First-principles data

DFT (r2SCAN) predicts that cubic Mn$_{22}$PdB$_6$ (#225) has a net magnetization of 0.00 μB per atom.

r2SCAN+rVV10 gives HgSn8 (R-3m) a net magnetization of 0.00 μB per atom.

Measurements on Co21Sn2B6 (Fm-3m) find a saturation moment per atom of 0.514 μB (tau (Cr23C6 type), per Co atom, extrapolated to 0 K and infinite field). DFT (r2SCAN) gives cubic Co$_{21}$Sn$_2$B$_6$ (#225) a net magnetization of 0.92 μB per atom.

hybrid DFT (HSE06) predicts that orthorhombic Li$_9$MnF$_{10}$ (#65) has a net magnetization of 0.00 μB per atom.

r2SCAN+rVV10 gives monoclinic Ni$_3$RuSb$_3$ (#9) a net magnetization of 0.00 μB per atom.

r2SCAN+U gives FeTiO3 (Cc) a net magnetization of 0.00 μB per atom.

HSE06+D3 predicts that Y2ZrGeSe6 (No. 13) has a net magnetization of 0.00 μB per atom.

DFT (r2SCAN) gives orthorhombic LaY$_2$GaO$_6$ (#36) a net magnetization of 0.00 μB per atom.

r2SCAN+rVV10 predicts that rhombohedral TeO$_3$ (#148) has a net magnetization of 0.00 μB per atom.

DFT (r2SCAN) gives hexagonal LaPt$_2$Ge (#194) a net magnetization of 0.00 μB per atom.

DFT (r2SCAN) predicts that orthorhombic Sr$_2$Sc$_2$O$_5$ (#51) has a net magnetization of 0.00 μB per atom.

r2SCAN+U gives copper metaborate (Pc) a net magnetization of 0.00 μB per atom.

DFT (r2SCAN) gives monoclinic SrRuO$_5$ (#14) (remark: the magnetic order is undecided) a net magnetization of 0.14 μB per atom.

r2SCAN+rVV10 gives AuScTe3 (C2/m) a net magnetization of 0.00 μB per atom.

r2SCAN+rVV10 predicts that orthorhombic ScAs$_3$Se$_6$ (#31) has a net magnetization of 0.00 μB per atom.

r2SCAN+rVV10 gives triclinic La$_2$Ag$_8$Sn$_2$O$_{11}$ (#1) a net magnetization of 0.00 μB per atom.

r2SCAN+rVV10 gives monoclinic GeV$_2$Se$_5$ (#11) (remark: the magnetic order is undecided) a net magnetization of 0.32 μB per atom.

DFT (r2SCAN) predicts that orthorhombic Rh$_3$Si (#51) (remark: the magnetic order is undecided) has a net magnetization of 0.28 μB per atom.

DFT (r2SCAN) gives orthorhombic BN (#38) a net magnetization of 0.00 μB per atom.

r2SCAN+rVV10 predicts that Rb7InGe8Te12 (R3) has a net magnetization of 0.00 μB per atom.

hybrid DFT (HSE06) predicts that Li2FeO3 (C2/m) has a net magnetization of 0.00 μB per atom.

DFT (r2SCAN) gives tetragonal SrCoSb$_2$S$_5$ (#140) a net magnetization of 0.00 μB per atom.

r2SCANh predicts that Mn4GeSe2 (I4/mmm) has a net magnetization of 0.00 μB per atom.

r2SCAN+U predicts that SrTiO2 (P4/mmm) has a net magnetization of 0.00 μB per atom.